Crystal	Space group	Method	Electron band mass [m₀]
AsCoV	Pnma	DFT (r2SCAN)	3.00
AuCsS₃Si	C2/m	r²SCAN+rVV10	0.48
Ca₅N₆Si₂	C2/m	DFT (r2SCAN)	0.98
GeO₆SrTe	P312	DFT (r2SCAN)	0.49